DFT results

transition-state theory on rev-vdW-DF2//r²SCAN+rVV10 run on methyl-functionalized amorphous SiO2 (model of SiOCH) with 2.8 Si-CH3/nm² and 1.4 OH/nm², reaction toluidine → C7H8N* + H* (by N-H scission, opening one of the surface's Si-O bonds; toluidine = p-toluidine), in-plane cell area 1.45 nm², pressure of the gas 10 Pa (remark: this method missed its lab check on sticking probabilities; one patch of a glass that a learned potential made; the product can fall back, so it assumes a further step that takes 1 s; the slab may have a lower form; with estimated vibrations) finished: log10 of the site-normalised net rate (s⁻¹) at 150 °C, parallel reactions not considered = -21.6, log10 of the site-normalised net rate (s⁻¹) at 250 °C, parallel reactions not considered = -20.4, log10 of the site-normalised net rate (s⁻¹) at 350 °C, parallel reactions not considered = -19.6, log10 of the site-normalised net rate (s⁻¹) at 450 °C, parallel reactions not considered = -19.0
transition-state theory on optB88-vdW//r²SCAN+rVV10 run on clean Ru(0001) surface, reaction [C4H9S]* + MoCl5 → Cl* + [C4H9S]MoCl4 at a full inhibitor layer of butanethiol (bound by BuSH → C4H9S* + ½ H2; 5.7 per nm²), in-plane cell area 1.57 nm², pressure of the gas 10 Pa (remark: not checked against measurements; each molecule is taken to wait as the bound ion; from a constrained structure, not a true saddle; the adsorbed precursor is ionized, so this holds only at about one per cell; the separated products may be too high; the top may be a constrained point on the way into the layer; with estimated vibrations) finished: log10 of the site-normalised net rate (s⁻¹) at 250 °C, parallel reactions not considered = -11.9, log10 of the site-normalised net rate (s⁻¹) at 400 °C, parallel reactions not considered = -8.8, log10 of the site-normalised net rate (s⁻¹) at 550 °C, parallel reactions not considered = -7.3
transition-state theory on optB88-vdW//r²SCAN+rVV10 run on clean W(110) surface, reaction C6H18NSi2* + H2O → SiMe3(NHSiMe3) + OH* at a full inhibitor layer of hexamethyldisilazane (bound by SiMe3(NHSiMe3) → Si2C6H18N* + ½ H2; 2.0 per nm²), in-plane cell area 1.48 nm², pressure of the gas 10 Pa (remark: r2SCAN+rVV10 missed its lab check on layers' densities and losses; a higher saddle may lie on the way; includes a rearrangement of the surface; some of the layer's molecules broke further as it was packed; the loss may only thin the layer) finished: log10 of the site-normalised net rate (s⁻¹) at 150 °C, parallel reactions not considered = 2.7, log10 of the site-normalised net rate (s⁻¹) at 250 °C, parallel reactions not considered = 2.7, log10 of the site-normalised net rate (s⁻¹) at 350 °C, parallel reactions not considered = 2.8, log10 of the site-normalised net rate (s⁻¹) at 450 °C, parallel reactions not considered = 2.9
transition-state theory on rev-vdW-DF2//r²SCAN+rVV10 run on amorphous Si3N4 with surface densities of 4.3 NH2 and 4.3 NH per nm², reaction N-H* + MoO2Cl2 → N-MoO2Cl* + HCl at a full inhibitor layer of CF3C2H4SH (bound by CF3C2H4SH + NH2* → C3H4SF3* + NH3; 3.4 per nm²), in-plane cell area 1.16 nm², pressure of the gas 10 Pa (remark: not checked against measurements; an unconfirmed saddle; its edge-sharing tetrahedra may be unusually reactive; one patch of a glass that a learned potential made; the separated products may be too high; the slab has a lower form; with estimated vibrations) finished: log10 of the site-normalised net rate (s⁻¹) at 250 °C, parallel reactions not considered = -11.4, log10 of the site-normalised net rate (s⁻¹) at 400 °C, parallel reactions not considered = -8.9, log10 of the site-normalised net rate (s⁻¹) at 550 °C, parallel reactions not considered = -7.3
transition-state theory on r²SCAN+rVV10 run on amorphous Al2O3 film surface with an areal OH density of 7.2/nm², reaction MoCl5 → MoCl4* + Cl* at a full inhibitor layer of methanethiol (bound by MeSH + OH* → CH3S* + H2O; 4.5 per nm²), in-plane cell area 1.11 nm², pressure of the gas 10 Pa (remark: not checked against measurements; from a constrained structure, not a true saddle; in the adsorbed product the ligand only bridges to the surface; one patch of a glass that a learned potential made; the product can fall back, so it assumes a further step that takes 1 s; the slab has a lower form; with estimated vibrations) finished: log10 of the site-normalised net rate (s⁻¹) at 250 °C, parallel reactions not considered = -18.1, log10 of the site-normalised net rate (s⁻¹) at 400 °C, parallel reactions not considered = -17.2, log10 of the site-normalised net rate (s⁻¹) at 550 °C, parallel reactions not considered = -16.5